crystal & symmetry & theory & net magnetic moment μ [Bohr magnetons per atom] \\
\hline
MnGa2S2Se2 & P1 & PBEsol & 0.71 \\